Ti(CH3NCH2) adsorbate on γ-phase TiAl(110) with Al termination
functional: optB88-vdW//rev-vdW-DF2
remark: the same calculation in rev-vdW-DF2 missed its lab check
formation energy relative to Ti(s), CH4(g), NH3(g) and H2(g): 1.04 eV

gas-phase dissociative electron attachment e⁻ + SbH2(vinyl) → SbH(vinyl) + H⁻
functional: ωB97M-V//ωB97X-D3(BJ)
remark: not checked against measurements
0 K thermochemical limit for the reaction: 1.95 eV

SiBr4 on clean anatase TiO2(101), coverage 0.86 per nm², intact
functional: r²SCAN+rVV10
remark: at best metastable, as a reacted form is lower in r2SCAN+rVV10
surface preparation energy (distortion to the adsorption geometry): 1.53 eV
adsorbate distortion energy: 2.50 eV
ΔE_int of the deformed adsorbate and slab: -5.16 eV
nonlocal vdW term of the adsorption energy: -0.59 eV
change in zero-point vibrational energy on adsorption: 0.02 eV
highest-frequency harmonic mode of the adsorbate: 802 cm-1

Al(C2H5)2I(ads) on Al3Ti(110) with Al termination
functional: optB88-vdW//rev-vdW-DF2
remark: the same calculation in rev-vdW-DF2 missed its lab check; some starts fell apart, so it may be short-lived
E_ads (negative if bound): -1.40 eV
formation energy relative to Al(s), CH4(g), HI(g) and H2(g): 0.22 eV

the gas-phase reaction Ta(NMe2)5 → Ta(NMe2)4 + NMe2
functional: PBE0-D3(BJ)
initial-state Ta-N bond length for the ligand that is lost: 2.039 Å
total Wiberg-Mayer bond index to the leaving ligand: 0.90
relaxed bond force constant k_relaxed for the bond that dissociates: 269 N/m
sum of Bader atomic charges over the leaving ligand in the reactant: -0.54 e
unrelaxed electronic dissociation energy: 380 kJ/mol

SiH3Cl(ads) on clean Mo(110), coverage 0.89 per nm², reacted: split into SiH2 (on Mo), H (on Mo) and Cl (on Mo), 1 Si-H and 1 Si-Cl bonds opened
functional: r²SCAN+rVV10
remark: this method missed its lab check; other products may be lower
reactive adsorption energy E_ads vs. gas-phase adsorbate (more negative = stronger binding): -4.38 eV

pristine (0001) facet of Ru, ordered monolayer of the thiol C4H10S (R-SH → RS* + ½ H2, R = butyl), 3.97 molecules per nm², 1 per cell
functional: BEEF-vdW on rev-vdW-DF2 geometries
remark: this kind of calculation missed its lab check; such changes were mostly too negative
overlayer-induced change in work function ΔW: -1.35 eV

Si substituting for Mo at the tetragonal MoSi2(110)/Ti-terminated TiN(111) coincidence interface, one antisite atom per 0.71 nm², matched at 4:9 surface cells, rotated by 0.1°, TiN strained by 0.9% and 0.6%
functional: RPBE
remark: not checked against measurements; an idealized interface, with no sites tried inside the TiN
minimum segregation energy over all sites, relative to a substitutional site in bulk MoSi2 (negative if bound): -3.72 eV

otherwise uncovered silicon (001) surface with 2×1 periodicity, reaction SiH2CH3* → SiH(CH3)* + H* (decomposition of an adsorbed fragment; the group's H moves to a surface Si atom that is bonded to its site, and its Si atom bonds to a surface Si atom that is bonded to its site) at neighbouring atoms of two dimers in one row (Si-SiH2CH3 and Si-H), 2.36 nm² cell
functional: r²SCAN+rVV10
remark: not checked against measurements; a bare dimer is flat rather than buckled in some state
net energy change on reaction, ΔE: -0.18 eV

gas-phase dissociative ionization e⁻ + MoO2Cl(NMe2) → MoOCl(NMe2)⁺ + O + 2 e⁻
functional: r²SCAN-D4//ωB97X-D3(BJ)
remark: not checked against measurements
0 K thermochemical limit for the reaction: 14.02 eV

oxidative addition Pt(CH3)2(CO)(g) + NH3(g) → PtH(CH3)2(NH2)(CO)(g)
functional: ωB97X-D3(BJ)
remark: a species has a lower, rearranged form
N···H distance for the cleaved bond in the product: 3.35 Å
N–H Mayer bond order in the product (broken bond): 0.07
Pt–N internuclear separation for the product's new bond: 1.97 Å
MBO of the newly formed Pt–N bond in the product: 0.92
Pt–H internuclear separation for the product's new bond: 1.54 Å
MBO of the newly formed Pt–H bond in the product: 0.84

a-SiO2 (4.1 OH/nm²), reaction O-H* + AlCl3 → O-AlCl2* + HCl, 1.45 nm² cell
functional: optB88-vdW//r²SCAN+rVV10
remark: r2SCAN+rVV10 missed its lab check on barriers; one patch of a glass that a learned potential made; the adsorbed and transition states count from slightly different forms of the surface; the slab has a lower form
activation barrier relative to the adsorbed state: 0.73 eV

the reaction SiClOH* → SiOH* + Cl* on Si-terminated tetragonal WSi2(112)
functional: harmonic transition-state theory on r²SCAN+rVV10//rev-vdW-DF2
remark: the same calculation in rev-vdW-DF2 missed its lab check on barriers; a lower minimum than the products' lies just after the saddle
base-10 logarithm of the per-site reverse rate constant in s⁻¹ at 300 °C and unit coverages: 6.8

In-Ga-Zn oxide (amorphous, 1:2:1 metal atomic ratio), O atom (bonded to 2 Ga and 1 Zn; 3.02 Å from the defect) at an O vacancy (charge +2; the missing O was bonded to 3 Ga; nearest metals Ga at 2.5 Å, Ga at 2.7 Å, Ga at 3.3 Å, Zn at 3.3 Å and Zn at 3.4 Å)
functional: LAK on r²SCAN geometries
remark: such values missed their lab check; a learned potential made the glass; includes a lasting rearrangement of the glass
C_Q(¹⁷O): -5.76 MHz

C (Fd-3m), interstitial Au
functional: r2SCAN
remark: the spin is unsure; a lower state may be missing; the guest may have taken a host atom's site
no. of unpaired electrons for defect charge +2: 1
μ_Au in the PAW sphere at defect charge state q = +2: 0.19 μB

N dangling bond (backed by two Si) near the interface of Si4O5N2 on Si(001), 4.6 Å into the amorphous Si4O5N2 from interface 2, total charge 0, reaction: N-H + H′2 → N-H′ + HH′
functional: RPBE
remark: one path at one site in one model; the reactants have a lower arrangement; not checked against measurements
reactant-state energy measured from the neutral passivated site and a gas-phase H2 molecule at infinite separation: 0.37 eV